Simulation summary

Q: What does HSE give for Ti2ZnN MAX phase?
A: The DOS near E_F (about ±0.4 eV) is 0.344 states/eV per atom.

Q: What does TM give for a neutral Cu vacancy (next to 6 Al, 4 Cu and 2 Ni) in NiCu5Al4 [Cm] (30-atom cell)?
A: The DOS near E_F (about ±0.4 eV) is 0.340 states/eV per atom.

Task: estimate the GGA-PBEsol result for a neutral scandium vacancy (V_Sc) (14-fold site) in Sc6ZnAl5 [No. 65] (36-atom cell).
Answer: DOS near E_F (about ±0.4 eV) 0.556 states/eV per atom

Q: What does optB88-vdW give for Ga substituting for Al (site 1 of 3) in Sr4CaAl9 [R-3m] (11.1% Ga)?
A: The DOS near E_F (about ±0.4 eV) is 0.462 states/eV per atom.